The (001) surface of Ir2Ni in I4/mmm (10.8 Å film) was studied in DFT (PBEsol), where its work function φ equals 5.73 eV.
Within WC, the (11-20) surface of SrLaZn2Si2 in P-3m1 (10.5 Å film) is found to have a mean density of states in a window of roughly ±0.2 eV centred on E<sub>F</sub> of 0.516 states/eV per atom.
Within optB88-vdW, BaSr<sub>3</sub>PBr<sub>5</sub> in Imm2 (remark: doubtful) is found to have a reciprocal of the direction-averaged inverse hole effective mass of 0.893 m0.
Within HISS, the (010) facet of BaPd<sub>2</sub>SnSb in P2<sub>1</sub>/m (4.7 Å thick film) (remark: doubtful: it includes the strain energy of another functional's geometry) is found to have a surface energy per unit area of 0.72 J/m².
A neutral zinc vacancy (V<sub>Zn</sub>) (site 2 of 2) in SrPd<sub>2</sub>Zn in C2/m (supercell of 36 atoms) was studied in HSE06 hybrid DFT, where its mean density of states in a window of roughly ±0.4 eV centred on E<sub>F</sub> equals 0.278 states/eV per atom.
Within DFT-LDA, an indium atom occupying a gold lattice site (In<sub>Au</sub>) in BaAuSn<sub>3</sub> in I4mm (1 of 5 replaced) (remark: doubtful: it includes the strain energy of another functional's geometry) is found to have a substitution energy of 1.19 eV.
Within DFT (PBEsol), PdAu<sub>3</sub>Cu<sub>2</sub>Sn<sub>8</sub> in Pm is found to have a cell volume per atom of 21.8 Å³/atom.
Within r2SCAN+SOC, the (010) facet of YZr<sub>5</sub>N<sub>6</sub> in C2/m (4.9 Å thick film) is found to have a work function φ of 2.95 eV.
Within HSE06 hybrid DFT, the (311) facet of L12 CrPt<sub>3</sub> (4.7 Å thick film) (remark: doubtful) is found to have a work function φ of 5.37 eV.
A mercury atom occupying a gallium lattice site (Hg<sub>Ga</sub>) (site 2 of 2) in VGa<sub>3</sub> in I4/mmm (1 of 27 replaced) was studied in vdW-DF3-opt2, where its mean density of states in a window of roughly ±0.4 eV centred on E<sub>F</sub> equals 0.350 states/eV per atom.
The (010) facet of ZrCoGe in Pnma (9.7 Å thick film) was studied in r2SCAN meta-GGA, where its surface energy per unit area equals 2.28 J/m².
Within DFT (PBEsol), an iron atom occupying a manganese lattice site (Fe<sub>Mn</sub>) (8-fold site) in La<sub>3</sub>Mn<sub>2</sub>Sb<sub>3</sub>O<sub>14</sub> in R-3m (1 of 4 replaced) is found to have a net μ<sub>spin</sub> per cell of 19.02 Bohr magnetons and a maximum site-projected spin moment of 4.230 Bohr magnetons.